DFT results

formula & symmetry & case & method & remark & result \\
\hline
Ca$_{3}$Ni$_{4}$In$_{4}$(001) surface & I$\bar{4}$3m, No. 217 & 11.5 Å thick layer & HISS & - & near-Fermi-level density of states (DOS, window half-width ≈ 0.2 eV) 0.421 states/eV per atom \\
ScPdGa(001) surface & Pnma, No. 62 & 3.7 Å thick layer & DFT-HSE06 & - & near-Fermi-level density of states (DOS, window half-width ≈ 0.2 eV) 0.771 states/eV per atom \\
Sc$_{4}$CS$_{3}$(100) surface & I4/mmm, No. 139 & 5.0 Å thick layer & DFT-HSE06 & - & near-Fermi-level density of states (DOS, window half-width ≈ 0.2 eV) 0.348 states/eV per atom \\
delta-Pd$_{2}$Al$_{3}$ & P$\bar{3}$m1, No. 164 & - & r2SCAN+rVV10 & - & near-Fermi-level density of states (DOS, window half-width ≈ 0.2 eV) 0.212 states/eV per atom \\
Hf$_{2}$RuSi$_{2}$(010) surface & C2/m, No. 12 & 6.0 Å thick layer & optB88-vdW & - & near-Fermi-level density of states (DOS, window half-width ≈ 0.2 eV) 0.945 states/eV per atom \\
CaAuSb & P63mc & (10-10) surface, 12.1 Å film & DFT-PBEsol & - & near-Fermi-level density of states (DOS, window half-width ≈ 0.2 eV) 0.215 states/eV per atom \\
Sc$_{2}$PdAu & P4/mmm, No. 123 & - & DFT-PBEsol & doubtful & near-Fermi-level density of states (DOS, window half-width ≈ 0.2 eV) 0.719 states/eV per atom \\
FePt8 & I4/mmm & - & DFT-HSE06 & - & near-Fermi-level density of states (DOS, window half-width ≈ 0.2 eV) 0.442 states/eV per atom; spin polarization around the Fermi energy -11.08 %; max. atomic spin moment m$_{s}$ 3.805 Bohr magnetons \\